Simulation summary

crystal  space group  case  functional  mean magnitude of m$_{s}$(Co) inside atomic spheres [μ_B]
Co0.25Mg0.75CrO4  Cmcm  random alloy  r2SCAN+U  2.58